First-principles data

[PET-OMAD-S (machine-learned potential)] AuBaGa in P2_13: longitudinal wave speed cL in a polycrystal = 2.647 km s⁻¹, vt (polycrystal) = 0.841 km s⁻¹, Debye temperature from elastic constants = 94.45 K
[r²SCAN+D3(BJ)] Te4TiZr in P2/m, Ge_Te (next to 1 Ti and 2 Zr), sublattice concentration 1/16: average DOS within approximately ±0.4 eV of the Fermi level = 0.383 states/eV per atom
[DFT (r2SCAN)] TaTiRu2Ni2Pt2 in Cmmm: volume = 14 Å^3/atom
[hybrid DFT (HSE06)] HfMoN2 in P312, In_Mo (site 3 of 3), sublattice concentration 1/9: average DOS within approximately ±0.4 eV of the Fermi level = 0.250 states/eV per atom
[DFT (PBEsol)] Ca5HP3 in P6_3/mcm, neutral V_Ca (5-fold site), relative to the pure elements, supercell of 36 atoms: defect formation energy = 3.8 eV
[DFT (r2SCAN)] Cd2P3Sr2 in C2/m: formation energy per atom = -0.9 eV/atom
[DFT (PBEsol)] FeB-type BTi, Ga_B, 6.25% Ga-doped: average DOS within approximately ±0.4 eV of the Fermi level = 0.540 states/eV per atom
[HSE12s] CaLa2Pd, thin film exposing the (100) face, thickness ≈ 11 Å, indices referred to the ordered cell, Ba substituted for the outermost Ca: calculated band gap = 0.0 eV